Simulation summary

Task: estimate the HISS result for the (Ba_Hf + V_O) complex in m-HfO₂ (at the O site with 3 Hf neighbors (average distance 2.08 Å), spin moment 0 μB in the +2 charge state and 1 μB in the +1 charge state) (remark: one charge is never the lowest (negative U); such values missed their lab check).
Answer: photon energy of vertical emission on electron capture at charge +2, if radiative 0.31 eV

Q: What does HISS give for S on Si's site next to Se on Si's site in diamond cubic Si in Fd-3m (net spin 0 μB at charge +2 and 1 μB at charge +1) (remark: such values missed their lab check)?
A: The photon energy of vertical emission on electron capture at charge +2, if radiative is 0.34 eV, the vertical photoionization energy for electron emission from charge state +1 is 0.38 eV, the vertical emission energy for radiative capture of a hole by the defect in charge state +1 is 1.04 eV and the E_abs for hole photoemission to the valence band from q = +2 (vertical) is 1.08 eV.

Q: What does HSE give for the (Ca_Ga + Si_Ga) complex in Ga1 N1 (total magnetic moment 1 μB for q = +1 and 0 μB for q = 0) (remark: such energies were too low in their lab check)?
A: The photon energy of vertical emission on electron capture at charge +1, if radiative is 2.35 eV and the E_abs for hole photoemission to the valence band from q = +1 (vertical) is 0.86 eV.

Task: estimate the HSE result for arsenic substituting for silicon adjacent to vanadium substituting for silicon in 4H-SiC (Si_h–Si_k site pair, M(q = +2) = 0 μ_B, M(q = +1) = 1 μ_B) (remark: the pair isn't bound at some charges; such energies were too low in their lab check).
Answer: photon energy of vertical emission on electron capture at charge +2, if radiative 2.23 eV, vertical photoionization energy for electron emission from charge state +1 2.92 eV, vertical emission energy for radiative capture of a hole by the defect in charge state +1 0.22 eV and E_abs for hole photoemission to the valence band from q = +2 (vertical) 0.91 eV